Calculated properties

crystal	case	method	remark	net number of Rh atoms deposited per unit area per cycle at 100 °C [atoms/nm²]
rhodium thermal ALD on a Rh(111) substrate with [Rh(Cp)(cod)] as precursor and O$_2$ and NH$_3$ as first and second co-reactants	doses: 10 Pa for 2 s then 100 Pa for 10 s then 100 Pa for 10 s, with 5 s purges, cod: 1,5-cyclooctadiene	a mean-field microkinetic model on rev-vdW-DF2 (worse than guessing on published processes)	this model missed its lab check; the model has no sink for the precursor's carbon, so any that stays limits growth; no growth of Rh, with solid C favoured; that may be false, as this functional puts deposition too far uphill	0.00